ωB97M-V//r2SCAN+rVV10 gives AsH3 adsorbed on methylated a-SiO2 (SiOCH model) with 2.8 Si-CH3 and 1.4 OH per nm² (1.45 nm² surface unit cell) (remark: not checked against measurements; one patch of a glass that a learned potential made; the slab may have a lower form) an E_ads of the molecule (negative = bound) of -0.39 eV.